Simulation summary

compound & case & theory & remark & result \\
\hline
bare (100) face of TiN & reaction Ru(tmm)(CO)3 → Ru(tmm)(CO)2* + CO* (Ru(tmm)(CO)3 = tricarbonyl(trimethylenemethane)ruthenium) at a full inhibitor layer of iodoethane (bound by EtI → C2H5* + I*; 1.7 per nm²), simulation cell cross-section 1.78 nm² & r2SCAN+rVV10 & not checked against measurements; an unconfirmed saddle; its electronic state is in doubt & activation barrier from the adsorbed state 1.20 eV \\
clean tungsten (110) surface & H2 adsorbed on a full inhibitor layer of benzenethiol (bound by PhSH → C6H5S* + ½ H2; 2.0 per nm²), 1.48 nm² supercell, gas pressure 10 Pa & transition-state theory on optB88-vdW//r2SCAN+rVV10 & r2SCAN+rVV10 missed its lab check on layers' densities and losses & log10(equilibrium coverage) of the molecularly adsorbed species at 250 °C, as a fraction of sites and with reactions neglected -7.2 \\
clean ruthenium (10-10) surface & reaction MoCl5 → MoCl4* + Cl* at a full inhibitor layer of aniline (bound by aniline → C6H6N* + ½ H2; 3.3 per nm²), 0.92 nm² supercell, gas pressure 10 Pa & transition-state theory on r2SCAN+rVV10 & not checked against measurements; each molecule is taken to wait as the bound ion; its electronic state is in doubt; r2SCAN+rVV10's magnetism here may be an artefact; the adsorbed precursor is ionized, so this holds only at about one per cell; the inhibitors move aside, over an unknown barrier; with estimated vibrations & log10(ν / s⁻¹) of the reaction out of the adsorbed state at 400 °C 10.9; common logarithm of the forward reaction rate coefficient (per second, from the adsorbed state) at 400 °C 4.1 \\
(101) surface of α-cristobalite SiO$_2$ with 4.9 single Si-OH groups per nm² & Mo(CO)6 adsorbed, 1.63 nm² supercell, gas pressure 10 Pa & transition-state theory on HSE06-D3(BJ)//r2SCAN+rVV10 & not checked against measurements & log10(equilibrium coverage) of the molecularly adsorbed species at 250 °C, as a fraction of sites and with reactions neglected -7.7 \\
clean molybdenum (110) surface & AlCl3 adsorbed on a full inhibitor layer of butanethiol (bound by BuSH → C4H9S* + ½ H2; 5.9 per nm²), less one molecule per cell,, simulation cell cross-section 1.54 nm² & optB88-vdW//r2SCAN+rVV10 & not checked against measurements; it binds more strongly between the inhibitors & energy of molecular adsorption, with negative values meaning bound -0.67 eV \\
amorphous HfO2 with 6.7 OH per nm² & dichlorodimethylsilane adsorbed, 1.19 nm² cell & HSE06-D3(BJ)//r2SCAN+rVV10 & not checked against measurements; includes a rearrangement of the surface; one patch of a glass that a learned potential made; the adsorbed molecule has a nearly broken bond & energy of molecular adsorption, with negative values meaning bound -1.02 eV \\
amorphous Si$_3$N$_4$ surface with 4.3 NH$_2$ nm⁻² and 4.3 NH nm⁻² & reaction N-H* + HfCl4 → N-HfCl3* + HCl at a full inhibitor layer of pinacolborane (bound by HBpin + H* → BC6H12O2* + H2; 1.7 per nm²), simulation cell cross-section 1.16 nm² & optB88-vdW//r2SCAN+rVV10 & not checked against measurements; an unconfirmed saddle; its edge-sharing tetrahedra may be unusually reactive; one patch of a glass that a learned potential made; the slab has a lower form & TS energy relative to separated reactants -0.41 eV; activation barrier from the adsorbed state 1.21 eV; inhibitor-induced shift in transition-state energy (inhibited minus uninhibited surface, each at its best site) 0.81 eV \\
bare Cu(111) & reaction Hf(NMe2)4 → C8H23HfN4* + H* (by C-H scission; Hf(NMe2)4 = tetrakis(dimethylamido)hafnium) at a full inhibitor layer of butyltrihydroxysilane (bound by Si(nBu)(OH)3 → SiC4H11O3* + ½ H2; 5.4 per nm²), less one molecule per cell,, 1.48 nm² cell, gas at 10 Pa & transition-state theory on optB88-vdW//r2SCAN+rVV10 & not checked against measurements; from a constrained structure, not a true saddle; the inhibitors move aside, over an unknown barrier; the reference layer relaxed to a lower form; with estimated vibrations & Arrhenius activation energy at 250 °C, relative to the adsorbed state 3.12 eV; common logarithm of the forward reaction rate coefficient (per second, from the adsorbed state) at 250 °C -20.2; log10 of the reaction probability at 250 °C -32.6 \\
H/Si(110) (1 H on each first-layer Si) & reaction Mo(CO)6 → Mo(CO)5* + CO, simulation cell cross-section 1.25 nm² & ωB97M-V//r2SCAN+rVV10 & not checked against measurements & ΔE$_{rxn}$ (separated reactants → adsorbed products) 0.25 eV; ΔE$_{rxn}$ (separated reactants → separated products) 0.36 eV; energy required to desorb the gaseous product 0.11 eV \\
amorphous-like RuO$_2$ layer on Ru(0001) with 3.8 surface OH per nm² (modelling Ru's native oxide) & reaction O-H* + Ru(EtCp)2 → O-Ru(EtCp)* + EtCpH (Ru(EtCp)2 = bis(ethylcyclopentadienyl)ruthenium) at a full inhibitor layer of pyridine (bound by pyridine → pyridine*; 1.9 per nm²), simulation cell cross-section 1.57 nm² & r2SCAN+rVV10 & not checked against measurements; an unconfirmed saddle; one patch of a glass that a learned potential made; the reference layer relaxed to a lower form & TS energy relative to separated reactants 0.64 eV; activation barrier from the adsorbed state 1.81 eV; inhibitor-induced shift in transition-state energy (inhibited minus uninhibited surface, each at its best site) 0.36 eV \\